DFT results

We ran DFT-r2SCAN on an O atom (neighbours Ga at 1.85 Å (which has 5 O), Zn at 1.88 Å (4 O), In at 2.09 Å (5 O); 2.77 Å from the defect) at an O vacancy holding one H (charge -1; as H on metal; the missing O was bonded to 2 In and 1 Ga; nearest metals Ga at 1.9 Å, In at 2.0 Å, In at 2.2 Å, Zn at 3.3 Å and Zn at 3.4 Å) in amorphous InGaZnO4 of low density (4.75 g/cm³) (remark: such values missed their lab check; a learned potential made the glass; the structure isn't a minimum in HSE06; metals trap two of the electrons, and in HSE06 such forms are almost never as stable as charge +1) and found that its NQCC C_Q for ¹⁷O is 5.01 MHz and its EFG asymmetry parameter η is 0.60.